Simulation summary

| Crystal | Space group | System | Theory | Remark | Result |
|---|---|---|---|---|---|
| bare Ru(0001) | - | reaction Hf(NMe2)4 → C8H23HfN4* + H* (by C-H scission; Hf(NMe2)4 = tetrakis(dimethylamido)hafnium) at a full inhibitor layer of benzotriazole (bound by benzotriazole → C6H5N3*; 1.9 per nm²), less one molecule per cell,, 1.57 nm² cell, gas at 10 Pa | transition-state theory on optB88-vdW//r²SCAN+rVV10 | not checked against measurements; with estimated vibrations | Arrhenius parameter Ea for the rate constant from the adsorbed state at 250 °C 0.45 eV; lg(k/s⁻¹) for the reaction starting from the adsorbed state, 250 °C 8.8; log10 of the back-reaction rate constant in s⁻¹ at 250 °C 6.1; log10 of the reactive sticking probability at 250 °C 0.0 |
| niobium boride (Nb2B3) | Cmcm | - | rev-vdW-DF2 | not checked against measurements | ΔfG at T = 200 °C within the harmonic approximation -0.774 eV per atom; ΔfG at T = 300 °C within the harmonic approximation -0.771 eV per atom; ΔfG at T = 400 °C within the harmonic approximation -0.768 eV per atom |